First-principles data

Calculations on BaPt6Ga4 (P-6m2) with r²SCAN yield a real part of the relative permittivity at 633 nm of -2.8 and an imaginary part of the relative permittivity at 633 nm of 20. With r²SCAN, we obtain for Y3In11 (No. 71) a real part of the relative permittivity at 633 nm of -13 and an imaginary part of the relative permittivity at 633 nm of 28. Calculations on ZrPd6Al (No. 123) with r²SCAN yield a real part of the relative permittivity at 633 nm of 9.0 and an imaginary part of the relative permittivity at 633 nm of 33. With r²SCAN, we obtain for V6GeAs (No. 200) a real part of the relative permittivity at 633 nm of 3.7 and an imaginary part of the relative permittivity at 633 nm of 35. With r²SCAN, we obtain for Sr2IrPtSn4 (No. 38) a real part of the relative permittivity at 633 nm of 2.8 and an imaginary part of the relative permittivity at 633 nm of 13. Calculations on NdMo6Se8 (No. 148) with r²SCAN yield a real part of the relative permittivity at 633 nm of 18 and an imaginary part of the relative permittivity at 633 nm of 11. With r²SCAN, we obtain for La3Ir2Cu2Si4 (No. 71) a real part of the relative permittivity at 633 nm of 5.8 and an imaginary part of the relative permittivity at 633 nm of 15. With r²SCAN, we obtain for CaY2Ga2 (No. 127) a real part of the relative permittivity at 633 nm of -8.6 and an imaginary part of the relative permittivity at 633 nm of 16. Calculations on SrPd2GaSb (No. 129) with r²SCAN yield a real part of the relative permittivity at 633 nm of -8.1 and an imaginary part of the relative permittivity at 633 nm of 10. Calculations on Zr5Si2As2 (No. 64) with r²SCAN yield a real part of the relative permittivity at 633 nm of 1.2 and an imaginary part of the relative permittivity at 633 nm of 14. Calculations on YScHf (No. 63) with r²SCAN yield a real part of the relative permittivity at 633 nm of 0.92 and an imaginary part of the relative permittivity at 633 nm of 21. With r²SCAN, we obtain for CaYGa (Cmcm) a real part of the relative permittivity at 633 nm of -0.28 and an imaginary part of the relative permittivity at 633 nm of 12. Calculations on Sr2Mg3Ag (No. 166) with r²SCAN yield a real part of the relative permittivity at 633 nm of -14 and an imaginary part of the relative permittivity at 633 nm of 7.2. With r²SCAN+rVV10, we obtain for YTeSe (No. 71) a real part of the relative permittivity at 633 nm of 4.7 and an imaginary part of the relative permittivity at 633 nm of 1.3. Calculations on ordered ScPt2Ga0.5Al0.5 (No. 164) with r²SCAN yield a real part of the relative permittivity at 633 nm of 3.1 and an imaginary part of the relative permittivity at 633 nm of 14. Calculations on Mg2Sn5 (No. 59) with r²SCAN yield a real part of the relative permittivity at 633 nm of -30 and an imaginary part of the relative permittivity at 633 nm of 28.